DFT results

α-cristobalite SiO2(101) with 4.9 single silanols per nm², C atom (in C9H23HfN3; bonded to 2 H, N and C; one of 2 alike) of the adsorbed product of the step O-Hf(NEtMe)3* + H → O-Hf(NEtMe)2(NMeCHMe)* + H2 (earlier: Hf(NEtMe)4 binds at O-H and loses NEtMe as HNEtMe), coverage 0.61 per nm²; HSE06 ΔSCF on r2SCAN+rVV10 geometries (remark: not checked against measurements; the product may have lower forms); C 1s chemical shift referenced to the carbon atom bonded to 2 H, N and C in the free tetrakis(ethylmethylamido)hafnium molecule -0.32 eV